Calculated properties

rhombohedral InIrS3 (R-3), temperature: 300 by HSE06 => lattice thermal conductivity along the c axis at 300 K (BTE, HSE06) 6.20 W/(m K)
3R-copper gallium oxide, temperature: 300 by HSE06 => lattice thermal conductivity along the c axis at 300 K (BTE, HSE06) 44.38 W/(m K), relative increase in HSE06 κ_ph at T = 300 K with all elements monoisotopic 1.7 %
tetragonal Bi2O2Sr5 (P4/mmm), temperature: 300 by HSE06 => lattice thermal conductivity along the c axis at 300 K (BTE, HSE06) 1.79 W/(m K)
Cs4Sr4(AsO3)3(BO3) (R3), temperature: 300 by HSE06 => lattice thermal conductivity along the c axis at 300 K (BTE, HSE06) 0.48 W/(m K)
rock salt calcium oxide, temperature: 300 by HSE06 => lattice thermal conductivity along the c axis at 300 K (BTE, HSE06) 25.44 W/(m K); vs lab value: thermal conductivity 14 W/(m K) (ceramic, pore-free)
trigonal Cd3Na2O6Sn (P3_112), temperature: 300 by HSE06 => lattice thermal conductivity along the c axis at 300 K (BTE, HSE06) 1.32 W/(m K)
La4O4(SeO3)Se (P-1), temperature: 300 by HSE06 => lattice thermal conductivity along the c axis at 300 K (BTE, HSE06) 0.69 W/(m K)
Sb2TeO8 (P21/c), temperature: 300 by HSE06 => lattice thermal conductivity along the c axis at 300 K (BTE, HSE06) 24.19 W/(m K)
tetragonal Be4Te5Zn (I-4m2), temperature: 300 by HSE06 => lattice thermal conductivity along the c axis at 300 K (BTE, HSE06) 15.33 W/(m K)
α-CsSb (P212121), temperature: 300 by HSE06 => lattice thermal conductivity along the c axis at 300 K (BTE, HSE06) 0.19 W/(m K)
CuTaO3 (R-3c), temperature: 300 by HSE06 => lattice thermal conductivity along the c axis at 300 K (BTE, HSE06) 6.30 W/(m K)
TlCuCdSiS4 (P31), temperature: 300 by HSE06 => lattice thermal conductivity along the c axis at 300 K (BTE, HSE06) 0.61 W/(m K)
monoclinic tribarium tungstate (Ba3WO6) (P2_1/c), temperature: 300 by HSE06 => lattice thermal conductivity along the c axis at 300 K (BTE, HSE06) 0.68 W/(m K)
hexagonal Bi3O13PbSi3Y (P6_3), temperature: 300 by HSE06 => lattice thermal conductivity along the c axis at 300 K (BTE, HSE06) 1.00 W/(m K)
spinel zinc cobaltite, temperature: 300 by HSE06 => lattice thermal conductivity along the c axis at 300 K (BTE, HSE06) 64.51 W/(m K)
GaGe2Si4As (R3m), temperature: 300 by HSE06 => lattice thermal conductivity along the c axis at 300 K (BTE, HSE06) 36.12 W/(m K)